DFT results

- MgHfPt in P4/nmm: r2SCAN volume-normalised absorption cross-section of a small spherical particle in water over 400–700 nm 20 μm²/μm³, volume-normalised absorption cross-section of a small spherical particle in water over 700–1350 nm 4.5 μm²/μm³
- Cs2RbAcCl6 in C2/m: r2SCAN+SOC magnitude of the valence-band spin splitting 0.00 meV, k-linear spin-splitting coefficient of the valence band 0.00 eV Å, SOC-induced conduction-band spin splitting 0.00 meV, conduction-band spin-splitting coefficient α 0.00 eV Å
- Y2Zn7Al in P-4m2: r2SCAN smallest zinc–zinc separation d_min 2.40 Å, distance between the nearest zinc and aluminum atoms 2.53 Å, distance between the nearest yttrium and zinc atoms 3.13 Å
- CaIrPtGa2 in P4/nmm: r2SCAN calculated band gap including spin-orbit coupling 0.00 eV
- Ti₂CSe in R3m, #160: r2SCAN titanium 3d density of states at the Fermi energy per eV per titanium atom 0.31, carbon 2p density of states at the Fermi energy per eV per carbon atom 0.022, selenium 4p density of states at the Fermi energy per eV per selenium atom 0.021
- ordered Mg₀.₅Hg₀.₅Se in Pna2₁, #33: r2SCAN+SOC depth of the split-off band below the valence-band maximum 0.30 eV, magnitude of the valence-band spin splitting 0.00 meV, SOC-induced conduction-band spin splitting 0.00 meV, conduction-band spin-splitting coefficient α 0.07 eV Å
- CsSeS in P-1: r2SCAN+rVV10 shifted to the HSE06 gap RI (long-wavelength limit) 2.15, ion-clamped dielectric constant 4.64, real part of the complex refractive index at 589 nm 2.29, birefringence in the long-wavelength limit 0.691, 589 nm birefringence 0.916, lowest photon energy with direct absorption coefficient α_dir ≥ 1 μm⁻¹ 1.81 eV
- Ag₂FeAlO₄ (silver iron aluminum oxide) in P3̄m1, #164: r2SCAN+U shifted to the HSE06 gap ordinary-ray index of refraction at a wavelength of 589 nm 2.55, index of refraction along c at a wavelength of 589 nm 2.43
- Na₃MnSn₃Se₈ (sodium manganese tin selenide) in R3̄m, #166: r2SCAN+rVV10 density of states at the Fermi level with spin-orbit coupling 0.27 per eV per atom
- TmPdGe (thulium palladium germanide) in Imm2, #44: r2SCAN density of states at the Fermi energy 0.34 per eV per atom
- RbLiCrCl₆ (rubidium lithium chromium chloride) in C2, #5: r2SCAN+U+rVV10 Cr atomic magnetic moment μ(Cr) 2.21 μ_B
- Nb2V3Ni in R-3m: r2SCAN volume-normalised absorption cross-section of a small spherical particle in water over 400–700 nm 11 μm²/μm³, volume-normalised absorption cross-section of a small spherical particle in water over 700–1350 nm 3.7 μm²/μm³
- Y2Co2Si2C in C2/m: r2SCAN carbon 2p band centre (filled states only, Fermi level at zero) -4.17 eV
- Cd₂GeAs₄ in Pnma, #62: r2SCAN electron density-of-states effective mass 0.25 m₀, conduction band effective density of states Nc at 300 K 3.2e+18 cm⁻³, energy of the next conduction band above the lowest one 0.19 eV, effective mass of holes 0.50 m₀, valence band DOS mass 0.62 m₀, effective density of states in the valence band at 300 K 1.2e+19 cm⁻³
- C₁₆H₄N₂S₂F₆ in P1̄, #2: r2SCAN+rVV10 C24 -1.8 GPa, C25 -0.9 GPa, C26 4.4 GPa, C34 -6.5 GPa, C35 14.6 GPa, C36 -1.2 GPa
- LiIn₄Cl₅ (lithium indium chloride) in I4/m, #87: r2SCAN+SOC magnitude of the valence-band spin splitting 0.00 meV, k-linear spin-splitting coefficient of the valence band 0.00 eV Å, SOC-induced conduction-band spin splitting 0.00 meV, conduction-band spin-splitting coefficient α 0.00 eV Å